Simulation summary

Task: estimate the LAK on r2SCAN geometries result for a Ga atom (bonded to 4 O at 1.82 to 1.88 Å) (the 2nd highest in coupling of 3 such) in a-In–Ga–Zn–O with cation ratio In:Ga:Zn = 1:4:1 (quenched, defect-free, sample ID 6) (remark: such values missed their lab check; a learned potential made the glass; the sign means little, as η is near 1).
Answer: quadrupole coupling C_Q of ⁷¹Ga 11.7 MHz

Q: What does DFT (r2SCAN) give for a Ga atom (bonded to 4 O; to 5 O without the defect; 2.22 Å from the defect) at an O vacancy (charge +2; the missing O was bonded to 3 Ga; nearest metals Ga at 2.2 Å, Ga at 2.6 Å, Ga at 2.9 Å, Ga at 3.1 Å and Ga at 3.1 Å) in amorphous indium-gallium oxide (1:5 In:Ga) (remark: such values missed their lab check; a learned potential made the glass)?
A: The quadrupole coupling C_Q of ⁷¹Ga is -15.5 MHz and the field-gradient asymmetry η is 0.57.

Task: estimate the r2SCAN with semicore states result for a Ga atom (bonded to 5 O at 1.90 to 1.93 Å) in a-Ga₂O₃ (quenched, defect-free, sample ID 7) (remark: such values missed their lab check; a learned potential made the glass).
Answer: quadrupole coupling C_Q of ⁷¹Ga -16.6 MHz

Q: What does DFT (r2SCAN) give for a Ga atom (bonded to 4 O; to 5 O without the defect; 2.27 Å from the defect) at an O vacancy holding one H (charge +1; as H on metal; the missing O was bonded to 3 Ga; nearest metals Ga at 1.9 Å, Ga at 2.0 Å, Ga at 2.3 Å, Ga at 3.4 Å and Ga at 3.4 Å) in amorphous gallium-zinc oxide (5:1 Ga:Zn) (remark: such values missed their lab check; a learned potential made the glass; the sign means little, as η is near 1)?
A: The quadrupole coupling C_Q of ⁷¹Ga is -13.9 MHz and the field-gradient asymmetry η is 0.94.

Q: What does DFT (r2SCAN) give for a Ga atom (bonded to 4 O; 3.99 Å from the defect) at an O vacancy (charge 0; the missing O was bonded to 2 Ga and 1 Zn; nearest metals Ga at 1.5 Å, Ga at 1.6 Å, Zn at 3.3 Å, Ga at 3.3 Å and Ga at 3.5 Å) in amorphous Ga-Zn oxide (Ga:Zn = 2:1) (remark: such values missed their lab check; a learned potential made the glass)?
A: The quadrupole coupling C_Q of ⁷¹Ga is 19.7 MHz and the field-gradient asymmetry η is 0.76.

Q: What does DFT (r2SCAN) give for a Ga atom (with a share of the trapped electrons; neighbours O at 1.88, 1.96 and 2.00 Å; nearest metal In at 2.77 Å; 1.57 Å from the defect) at an O vacancy holding one H (charge -1; as H on metal; the missing O was bonded to 3 Ga; nearest metals Ga at 1.6 Å, In at 2.2 Å, Ga at 2.3 Å, Ga at 2.9 Å and Ga at 3.4 Å) in amorphous indium-gallium oxide (1:2 In:Ga) (remark: such values missed their lab check; a learned potential made the glass; metals trap two of the electrons, and in HSE06 such forms are almost never as stable as charge +1)?
A: The quadrupole coupling C_Q of ⁷¹Ga is 23.8 MHz and the field-gradient asymmetry η is 0.62.